With r2SCAN0, we obtain for BeFeSi (space group I4mm, #107) a calculated bandgap of 2.5 eV.